Computed values

At the r2SCAN+rVV10 level, La2NTe in P4/nmm, #129 shows a mean Bader effective charge QB of La of 1.61 e, a mean Bader effective charge QB of N of -1.75 e and a mean Bader effective charge QB of Te of -1.47 e.
According to r2SCAN, NaHg2F5 in Cmcm, #63 has a mean Bader effective charge QB of Na of 0.91 e, a mean Bader effective charge QB of Hg of 1.33 e and a mean Bader effective charge QB of F of -0.71 e.
At the r2SCAN level, Sc2ZnAs in Amm2, #38 shows a mean Bader effective charge QB of Sc of 1.48 e, a mean Bader effective charge QB of Zn of -1.20 e and a mean Bader effective charge QB of As of -1.76 e.
At the r2SCAN+U level, BiCrGeO6 in P42nm, #102 shows a mean Bader effective charge QB of Bi of 2.66 e, a mean Bader effective charge QB of Cr of 1.94 e, a mean Bader effective charge QB of Ge of 2.56 e and a mean Bader effective charge QB of O of -1.19 e.
According to r2SCAN+rVV10, TlPdUSe3 in Cmcm, #63 has a mean Bader effective charge QB of Tl of 0.56 e, a mean Bader effective charge QB of Pd of -0.10 e, a mean Bader effective charge QB of U of 1.92 e and a mean Bader effective charge QB of Se of -0.79 e.
At the r2SCAN level, YCuAu4Ga2 in R-3m, #166 shows a mean Bader effective charge QB of Y of 1.86 e, a mean Bader effective charge QB of Cu of 0.35 e, a mean Bader effective charge QB of Au of -0.83 e and a mean Bader effective charge QB of Ga of 0.55 e.
According to r2SCAN, Mn5Ru in C2/m, #12 has a mean Bader effective charge QB of Mn of 0.22 e and a mean Bader effective charge QB of Ru of -1.08 e.
According to r2SCAN, YFeC in P42/mmc, #131 has a mean Bader effective charge QB of Y of 1.81 e, a mean Bader effective charge QB of Fe of 0.05 e and a mean Bader effective charge QB of C of -1.86 e.